First-principles data

| crystal | symmetry | case | functional | result |
|---|---|---|---|---|
| Ba3In2O6 | I4/mmm, No. 139 | gap: HSE06, wavelength: 532, thickness: 500 | r2SCAN with independent particles and HSE06's gap, at long wavelengths | long-wave refractive index by independent particles 1.99; long-wave birefringence by independent particles 0.030 |
| Mg3HgSe4 | P-43m, No. 215 | - | AMSET without the carriers' screening of phonons (r2SCAN's bands fitted to HSE06's, with spin-orbit coupling) | share of polar phonons in the pure crystal's scattering of holes at 600 K 94 %; ratio of the best axis's peak power factor with holes at 600 K by AMSET to the worst axis's at that doping 1.0; peak power factor with holes at 600 K by AMSET along the best axis 6.4 μW/(cm K²); conductivity with 10¹⁹ holes per cm³ at 600 K by AMSET 6 S/cm; mobility with 10¹⁹ holes per cm³ at 600 K by AMSET 4 cm²/(V s) |